{"compound": "triclinic O12Tl2U3W", "space_group": "P-1", "method": "r2SCAN+U", "nearest-neighbour bond length d(W–O) [Å]": 1.91, "nearest-neighbour bond length d(U–O) [Å]": 2.03, "nearest-neighbour bond length d(Tl–O) [Å]": 2.81}
{"compound": "monoclinic As2Ce3N2", "space_group": "C2/m", "method": "DFT-r2SCAN", "nearest-neighbour bond length d(Ce–N) [Å]": 2.26, "nearest-neighbour bond length d(Ce–As) [Å]": 2.90}
{"compound": "tetragonal IrPd3Y4", "space_group": "P4/mmm", "method": "DFT-r2SCAN", "nearest-neighbour bond length d(Y–Ir) [Å]": 2.96, "nearest-neighbour bond length d(Y–Pd) [Å]": 3.01}
{"compound": "tetragonal PtRhTa2", "space_group": "I4/mmm", "method": "DFT-r2SCAN", "nearest-neighbour bond length d(Ta–Pt) [Å]": 2.82, "nearest-neighbour bond length d(Ta–Rh) [Å]": 2.82}
{"compound": "tetragonal GePb4S5", "space_group": "I4", "method": "r2SCAN+rVV10", "nearest-neighbour bond length d(Ge–S) [Å]": 2.38, "nearest-neighbour bond length d(Pb–S) [Å]": 2.91}
{"compound": "rhombohedral La4MgTe8Y3", "space_group": "R-3m", "method": "r2SCAN+rVV10", "nearest-neighbour bond length d(Mg–Te) [Å]": 2.98, "nearest-neighbour bond length d(Y–Te) [Å]": 3.07, "nearest-neighbour bond length d(La–Te) [Å]": 3.22}
{"compound": "orthorhombic LaPd2Zn", "space_group": "Pnma", "method": "DFT-r2SCAN", "nearest-neighbour bond length d(Pd–Zn) [Å]": 2.58, "nearest-neighbour bond length d(La–Pd) [Å]": 3.08}
{"compound": "FrCuS3", "space_group": "C2/c", "method": "r2SCAN+rVV10", "S–S nearest-neighbor distance [Å]": 2.10, "nearest-neighbour bond length d(Cu–S) [Å]": 2.28, "nearest-neighbour bond length d(Fr–S) [Å]": 3.54}
{"compound": "Fr3Ca2Cl7", "space_group": "I4/mmm", "method": "r2SCAN+rVV10", "nearest-neighbour bond length d(Ca–Cl) [Å]": 2.69, "nearest-neighbour bond length d(Fr–Cl) [Å]": 3.50}
{"compound": "rhombohedral AsISrYb", "space_group": "R3m", "method": "r2SCAN+rVV10", "nearest-neighbour bond length d(Yb–As) [Å]": 2.89, "nearest-neighbour bond length d(Sr–As) [Å]": 3.05, "nearest-neighbour bond length d(Yb–I) [Å]": 3.33}
{"compound": "tetragonal AlAu4La2Zn3", "space_group": "P-4m2", "method": "DFT-r2SCAN", "nearest-neighbour bond length d(Au–Zn) [Å]": 2.52, "nearest-neighbour bond length d(Au–Al) [Å]": 2.60, "nearest-neighbour bond length d(La–Au) [Å]": 3.40}
{"compound": "hexagonal CuGa3Nb2", "space_group": "P63/mmc", "method": "DFT-r2SCAN", "nearest-neighbour bond length d(Cu–Ga) [Å]": 2.49, "Ga–Ga nearest-neighbor distance [Å]": 2.49, "Nb–Nb nearest-neighbor distance [Å]": 2.89}
{"compound": "orthorhombic Au3In5Sr2", "space_group": "Cmc21", "method": "DFT-r2SCAN", "nearest-neighbour bond length d(Au–In) [Å]": 2.80, "nearest-neighbour bond length d(Sr–Au) [Å]": 3.15}
{"compound": "orthorhombic Au2Mn", "space_group": "Cmcm", "method": "DFT-r2SCAN", "nearest-neighbour bond length d(Mn–Au) [Å]": 2.79}
{"compound": "cubic AlHfMoNb", "space_group": "F-43m", "method": "DFT-r2SCAN", "nearest-neighbour bond length d(Hf–Al) [Å]": 2.84, "nearest-neighbour bond length d(Hf–Mo) [Å]": 2.84, "nearest-neighbour bond length d(Nb–Mo) [Å]": 2.84}
{"compound": "NaScPuBr6", "space_group": "P-31c", "method": "r2SCAN+U", "nearest-neighbour bond length d(Sc–Br) [Å]": 2.70, "nearest-neighbour bond length d(Pu–Br) [Å]": 2.97, "nearest-neighbour bond length d(Na–Br) [Å]": 3.01}